DFT results

w-Al0.67Sc0.33N:(Mg,O) with Mg substituting 4.17% of cations and O substituting 4.17% of anions, fully relaxed, single Al30Sc16Mg2N46O2 SQS, single domain
functional: r²SCAN
remark: the same calculation in r2SCAN+rVV10 missed its lab check
d33 piezoelectric coefficient: 27.8 pm/V
d31 piezoelectric coefficient: -9.7 pm/V
d15 piezoelectric coefficient: -2.1 pm/V
d33,f of a substrate-clamped film along the c axis: 14.41 pm/V

polar orthorhombic (Pca21) ZrO2 with Al on 3.12% of the cation sites and F on 1.56% of the anion sites, zero stress, single Zr31AlO63F SQS, single domain, axis 1 ∥ long axis, axis 3 ∥ P (fluorite reference)
functional: r²SCAN
remark: not checked against measurements
d33 piezoelectric coefficient: -1.7 pm/V
d31 piezoelectric coefficient: -5.0 pm/V
d32 piezoelectric coefficient: -2.9 pm/V
d15 piezoelectric coefficient: -5.0 pm/V
d24 piezoelectric coefficient: 8.6 pm/V
d33,f of a substrate-clamped film along the c axis: -3.91 pm/V

Pca2_1 ZrO2:(La,Si) with 6.25% La and 3.12% Si on the cation sublattice and 1.56% charge-compensating V_O on the O sublattice, zero stress, single Zr29La2SiO63 SQS, single domain, axis 1 ∥ long axis, axis 3 ∥ P (fluorite reference)
functional: r2SCAN+rVV10
remark: not checked against measurements; uncertain, as one strain is very soft
d33 piezoelectric coefficient: -17.8 pm/V
d31 piezoelectric coefficient: -16.8 pm/V
d32 piezoelectric coefficient: -39.2 pm/V
d15 piezoelectric coefficient: 191.9 pm/V
d24 piezoelectric coefficient: 189.7 pm/V

Ba-substituted polar orthorhombic Hf0.5Zr0.5O2 with Ba on 9.38% of cation sites and 4.69% of the O sites vacant to compensate it, zero stress, single Zr15Hf14Ba3O61 SQS, single domain, axis 1 ∥ long axis, axis 3 ∥ P (fluorite reference)
functional: LDA
remark: not checked against measurements; a more distorted form of the stress-free polar phase is lower
d33 piezoelectric coefficient: -13.1 pm/V
d31 piezoelectric coefficient: 20.1 pm/V
d32 piezoelectric coefficient: -21.2 pm/V
d15 piezoelectric coefficient: 0.0 pm/V
d24 piezoelectric coefficient: 5.9 pm/V
d33,f of a substrate-clamped film along the c axis: -8.57 pm/V

polar orthorhombic (Pca21) ZrO2 with Nb on 6.25% of the cation sites and N on 3.12% of the anion sites, zero stress, single Zr30Nb2O62N2 SQS, single domain, axis 1 ∥ long axis, axis 3 ∥ P (fluorite reference)
functional: r²SCAN
remark: not checked against measurements
d33 piezoelectric coefficient: -1.6 pm/V
d31 piezoelectric coefficient: -5.6 pm/V
d32 piezoelectric coefficient: -3.4 pm/V
d15 piezoelectric coefficient: -5.1 pm/V
d24 piezoelectric coefficient: 9.8 pm/V
d33,f of a substrate-clamped film along the c axis: -4.07 pm/V

Er-doped wurtzite AlN with Er on 50% of cation sites, fully relaxed, single Al24Er24N48 SQS, single domain
functional: r²SCAN
remark: the same calculation in r2SCAN+rVV10 missed its lab check
d33 piezoelectric coefficient: 31.9 pm/V
d31 piezoelectric coefficient: -12.9 pm/V
d15 piezoelectric coefficient: -2.9 pm/V
d33,f of a substrate-clamped film along the c axis: 14.38 pm/V

wurtzite GaN alloyed with Zn and Nb at 16.7% and 8.33% of the cation sites, respectively, fully relaxed, single Ga36Zn8Nb4N48 SQS, single domain
functional: PBEsol
remark: the same calculation in r2SCAN+rVV10 missed its lab check
d33 piezoelectric coefficient: 3.9 pm/V
d31 piezoelectric coefficient: -1.7 pm/V
d15 piezoelectric coefficient: -3.0 pm/V
d33,f of a substrate-clamped film along the c axis: 2.78 pm/V

Pca2_1 HfO2:(La,Sc) with 3.12% La and 3.12% Sc on the cation sublattice and 1.56% charge-compensating V_O on the O sublattice, zero stress, single Hf30LaScO63 SQS, single domain, axis 1 ∥ long axis, axis 3 ∥ P (fluorite reference)
functional: LDA
remark: not checked against measurements
d33 piezoelectric coefficient: -2.7 pm/V
d31 piezoelectric coefficient: -1.0 pm/V
d32 piezoelectric coefficient: -2.5 pm/V
d15 piezoelectric coefficient: -1.6 pm/V
d24 piezoelectric coefficient: 6.9 pm/V
d33,f of a substrate-clamped film along the c axis: -3.93 pm/V

Y-doped wurtzite Al0.67Sc0.33N with Y on 16.7% of cation sites, fully relaxed, single Al24Sc16Y8N48 SQS, single domain
functional: HSE06
remark: the same calculation in r2SCAN+rVV10 missed its lab check
d33 piezoelectric coefficient: 42.5 pm/V
d31 piezoelectric coefficient: -15.6 pm/V
d15 piezoelectric coefficient: -2.3 pm/V
d33,f of a substrate-clamped film along the c axis: 17.94 pm/V

polar orthorhombic (Pca2_1) Hf0.5Zr0.5O2, W on 12.5% of cation sites, compensating cation vacancies on 6.25% of cation sites, zero stress, single Zr14Hf12W4O64 SQS, single domain, axis 1 ∥ long axis, axis 3 ∥ P (fluorite reference)
functional: LDA
remark: not checked against measurements; uncertain, as one strain is very soft; functionals disagree widely
d33 piezoelectric coefficient: -38.6 pm/V

wurtzite GaN with Mg on 8.33% of the cation sites and Ti on 8.33% of the cation sites, stress-free, one quasi-random Ga40Mg4Ti4N48 cell, single domain
functional: r²SCAN
remark: the same calculation in r2SCAN+rVV10 missed its lab check
d33 piezoelectric coefficient: 3.7 pm/V
d31 piezoelectric coefficient: -1.7 pm/V
d15 piezoelectric coefficient: -2.7 pm/V
d33,f of a substrate-clamped film along the c axis: 2.71 pm/V

wurtzite AlN alloyed with Mg and Zr at 8.33% and 8.33% of the cation sites, respectively, fully relaxed, single Al40Mg4Zr4N48 SQS, single domain
functional: r2SCAN+rVV10
remark: this method missed its lab check
d33 piezoelectric coefficient: 9.0 pm/V
d31 piezoelectric coefficient: -3.5 pm/V
d15 piezoelectric coefficient: -3.0 pm/V
d33,f of a substrate-clamped film along the c axis: 6.31 pm/V

Pca2_1 Hf0.5Zr0.5O2:(Gd,Ce) with 12.5% Gd and 6.25% Ce on the cation sublattice and 3.12% charge-compensating V_O on the O sublattice, zero stress, single Hf13Zr13Gd4Ce2O62 SQS, single domain, axis 1 ∥ long axis, axis 3 ∥ P (fluorite reference)
functional: r2SCAN+rVV10
remark: not checked against measurements; the polar phase is strongly distorted; a more distorted form of the stress-free polar phase is lower; functionals disagree widely
d33 piezoelectric coefficient: -6.4 pm/V
d33,f of a substrate-clamped film along the c axis: -2.95 pm/V

polar orthorhombic (Pca21) Hf0.5Zr0.5O2 with Sb on 6.25% of the cation sites and compensating vacancies on 1.56% of the O sites, stress-free, one quasi-random Hf15Zr15Sb2O63 cell, single domain, axis 1 the long one and 3 along the polarization as counted from fluorite
functional: HSE06
remark: not checked against measurements
d33 piezoelectric coefficient: -1.3 pm/V
d31 piezoelectric coefficient: -4.3 pm/V
d32 piezoelectric coefficient: -1.8 pm/V
d15 piezoelectric coefficient: -4.6 pm/V
d24 piezoelectric coefficient: 6.4 pm/V
d33,f of a substrate-clamped film along the c axis: -3.02 pm/V

wurtzite AlN alloyed with Mg and Mo at 12.5% and 4.17% of the cation sites, respectively, fully relaxed, single Al40Mg6Mo2N48 SQS, single domain
functional: PBEsol
remark: the same calculation in r2SCAN+rVV10 missed its lab check
d33 piezoelectric coefficient: 10.5 pm/V
d31 piezoelectric coefficient: -3.9 pm/V
d15 piezoelectric coefficient: -3.0 pm/V
d33,f of a substrate-clamped film along the c axis: 7.36 pm/V

HfO2:Zr in the polar orthorhombic phase at 50% cation substitution, the dopants filling adjacent (010) cation planes in turn, no applied stress, Hf16Zr16O64 model cell, single-domain crystal, axis convention: 1 the longest axis, 3 parallel to P on the fluorite-referenced branch
functional: r²SCAN
remark: not checked against measurements
d33 piezoelectric coefficient: -1.8 pm/V
d31 piezoelectric coefficient: -3.7 pm/V
d32 piezoelectric coefficient: -2.2 pm/V
d15 piezoelectric coefficient: -3.3 pm/V
d24 piezoelectric coefficient: 7.4 pm/V
d33,f of a substrate-clamped film along the c axis: -3.50 pm/V

Lu- and Nb-codoped o-ZrO2 (Pca2₁), Lu at 3.12% and Nb at 3.12% of the cation sublattice, zero stress, single Zr30LuNbO64 SQS, single domain, axis 1 ∥ long axis, axis 3 ∥ P (fluorite reference)
functional: LDA
remark: not checked against measurements
d33 piezoelectric coefficient: -3.4 pm/V
d31 piezoelectric coefficient: -1.0 pm/V
d32 piezoelectric coefficient: -2.8 pm/V
d15 piezoelectric coefficient: -2.1 pm/V
d24 piezoelectric coefficient: 9.2 pm/V
d33,f of a substrate-clamped film along the c axis: -4.77 pm/V

Lu-doped wurtzite Al0.67Sc0.33N with Lu on 2.08% of cation sites, fully relaxed, single Al31Sc16LuN48 SQS, single domain
functional: LDA
remark: the same calculation in r2SCAN+rVV10 missed its lab check
d33 piezoelectric coefficient: 36.2 pm/V
d31 piezoelectric coefficient: -12.8 pm/V
d15 piezoelectric coefficient: -2.5 pm/V
d33,f of a substrate-clamped film along the c axis: 16.05 pm/V

polar orthorhombic (Pca21) ZrO2 with Sn on 3.12% of the cation sites and uncompensated vacancies on 3.12% of the O sites, stress-free, one quasi-random Zr31SnO62 cell, single domain, axis 1 the long one and 3 along the polarization as counted from fluorite
functional: r2SCAN+rVV10
remark: not checked against measurements
d33 piezoelectric coefficient: -3.2 pm/V
d31 piezoelectric coefficient: -3.0 pm/V
d32 piezoelectric coefficient: -4.3 pm/V
d15 piezoelectric coefficient: -4.5 pm/V
d24 piezoelectric coefficient: 8.8 pm/V
d33,f of a substrate-clamped film along the c axis: -5.44 pm/V

wurtzite AlN doped with Ge (18.8% of cation sites), charge-compensated by cation vacancies (6.25% of cation sites), fully relaxed, single Al36Ge9N48 SQS, single domain
functional: r2SCAN+rVV10
remark: this method missed its lab check
d33 piezoelectric coefficient: 5.6 pm/V
d31 piezoelectric coefficient: -2.4 pm/V
d15 piezoelectric coefficient: -2.9 pm/V
d33,f of a substrate-clamped film along the c axis: 4.31 pm/V

Si-doped polar orthorhombic (Pca2_1) Hf0.5Zr0.5O2 with Si on 6.25% of the cation sites and uncompensated vacancies on 1.56% of the O sites, zero stress, single Hf15Zr15Si2O63 SQS, single domain, axis 1 ∥ long axis, axis 3 ∥ P (fluorite reference)
functional: PBEsol
remark: not checked against measurements; uncertain, as one strain is very soft
d33 piezoelectric coefficient: -3.2 pm/V
d31 piezoelectric coefficient: -4.8 pm/V
d32 piezoelectric coefficient: -1.8 pm/V
d15 piezoelectric coefficient: -9.8 pm/V
d24 piezoelectric coefficient: 10.5 pm/V

wurtzite GaN alloyed with Mg and Zr at 8.33% and 8.33% of the cation sites, respectively, fully relaxed, single Ga40Mg4Zr4N48 SQS, single domain
functional: PBEsol
remark: the same calculation in r2SCAN+rVV10 missed its lab check
d33 piezoelectric coefficient: 5.8 pm/V
d31 piezoelectric coefficient: -2.5 pm/V
d15 piezoelectric coefficient: -3.8 pm/V
d33,f of a substrate-clamped film along the c axis: 4.09 pm/V

Ge-doped polar orthorhombic (Pca2_1) Hf0.5Zr0.5O2 with Ge on 3.12% of the cation sites and uncompensated vacancies on 3.12% of the O sites, zero stress, single Zr16Hf15GeO62 SQS, single domain, axis 1 ∥ long axis, axis 3 ∥ P (fluorite reference)
functional: HSE06
remark: not checked against measurements
d33 piezoelectric coefficient: -1.6 pm/V
d31 piezoelectric coefficient: -4.0 pm/V
d32 piezoelectric coefficient: -2.6 pm/V
d15 piezoelectric coefficient: -3.7 pm/V
d24 piezoelectric coefficient: 6.6 pm/V
d33,f of a substrate-clamped film along the c axis: -3.50 pm/V

wurtzite AlN with B on 16.7% of the cation sites and Lu on 16.7% of the cation sites, stress-free, one quasi-random Al32B8Lu8N48 cell, single domain
functional: r2SCAN+rVV10
remark: this method missed its lab check
d33 piezoelectric coefficient: 9.4 pm/V
d31 piezoelectric coefficient: -3.9 pm/V
d15 piezoelectric coefficient: -2.3 pm/V
d33,f of a substrate-clamped film along the c axis: 5.98 pm/V

wurtzite AlN doped with Be on 6.25% of cation sites and charge-compensated by vacancies on 2.08% of the N sites, fully relaxed, single Al45Be3N47 SQS, single domain
functional: LDA
remark: the same calculation in r2SCAN+rVV10 missed its lab check
d33 piezoelectric coefficient: 6.6 pm/V
d31 piezoelectric coefficient: -2.6 pm/V
d15 piezoelectric coefficient: -3.0 pm/V
d33,f of a substrate-clamped film along the c axis: 4.89 pm/V

Ga-doped wurtzite AlN with Ga on 8.33% of cation sites, fully relaxed, single Al44Ga4N48 SQS, single domain
functional: r2SCAN+rVV10
remark: this method missed its lab check
d33 piezoelectric coefficient: 4.7 pm/V
d31 piezoelectric coefficient: -2.0 pm/V
d15 piezoelectric coefficient: -2.7 pm/V
d33,f of a substrate-clamped film along the c axis: 3.64 pm/V

Pca2₁ Hf0.5Zr0.5O2 with 3.12% Ce on the cation sites, zero stress, single Zr16Hf15CeO64 SQS, single domain, axis 1 ∥ long axis, axis 3 ∥ P (fluorite reference)
functional: r2SCAN+rVV10
remark: not checked against measurements
d33 piezoelectric coefficient: -2.6 pm/V
d31 piezoelectric coefficient: -2.4 pm/V
d32 piezoelectric coefficient: -2.4 pm/V
d15 piezoelectric coefficient: -2.5 pm/V
d24 piezoelectric coefficient: 7.5 pm/V
d33,f of a substrate-clamped film along the c axis: -4.15 pm/V

wurtzite Al0.75Sc0.25N alloyed with Zn and Hf at 8.33% and 8.33% of the cation sites, respectively, fully relaxed, single Al28Sc12Hf4Zn4N48 SQS, single domain
functional: LDA
remark: the same calculation in r2SCAN+rVV10 missed its lab check
d33 piezoelectric coefficient: 34.8 pm/V
d31 piezoelectric coefficient: -12.5 pm/V
d15 piezoelectric coefficient: -3.1 pm/V
d33,f of a substrate-clamped film along the c axis: 15.80 pm/V

wurtzite GaN alloyed with Ca and Ta at 8.33% and 4.17% of the cation sites, respectively, fully relaxed, single Ga42Ca4Ta2N48 SQS, single domain
functional: LDA
remark: the same calculation in r2SCAN+rVV10 missed its lab check
d33 piezoelectric coefficient: 5.0 pm/V
d31 piezoelectric coefficient: -2.3 pm/V
d15 piezoelectric coefficient: -3.9 pm/V
d33,f of a substrate-clamped film along the c axis: 3.31 pm/V

Sc- and Ta-codoped o-Hf0.5Zr0.5O2 (Pca2₁), Sc at 3.12% and Ta at 3.12% of the cation sublattice, zero stress, single Hf15Zr15ScTaO64 SQS, single domain, axis 1 ∥ long axis, axis 3 ∥ P (fluorite reference)
functional: r2SCAN+rVV10
remark: not checked against measurements
d33 piezoelectric coefficient: -2.3 pm/V
d31 piezoelectric coefficient: -2.8 pm/V
d32 piezoelectric coefficient: -2.3 pm/V
d15 piezoelectric coefficient: -2.8 pm/V
d24 piezoelectric coefficient: 7.3 pm/V
d33,f of a substrate-clamped film along the c axis: -3.88 pm/V

wurtzite AlN alloyed with Sr and Zr at 25% and 25% of the cation sites, respectively, fully relaxed, single Al24Sr12Zr12N48 SQS, single domain
functional: HSE06
remark: the same calculation in r2SCAN+rVV10 missed its lab check
d33 piezoelectric coefficient: 25.7 pm/V
d31 piezoelectric coefficient: -9.1 pm/V
d15 piezoelectric coefficient: -5.0 pm/V
d33,f of a substrate-clamped film along the c axis: 13.24 pm/V

polar orthorhombic (Pca21) ZrO2 with Y on 12.5% of the cation sites, Ti on 6.25% of the cation sites and compensating vacancies on 3.12% of the O sites, stress-free, one quasi-random Zr26Y4Ti2O62 cell, single domain, axis 1 the long one and 3 along the polarization as counted from fluorite
functional: r2SCAN+rVV10
remark: not checked against measurements; the polar phase is strongly distorted
d33 piezoelectric coefficient: -1.0 pm/V
d31 piezoelectric coefficient: -0.6 pm/V
d32 piezoelectric coefficient: -1.2 pm/V
d15 piezoelectric coefficient: 0.3 pm/V
d24 piezoelectric coefficient: 11.9 pm/V
d33,f of a substrate-clamped film along the c axis: -1.58 pm/V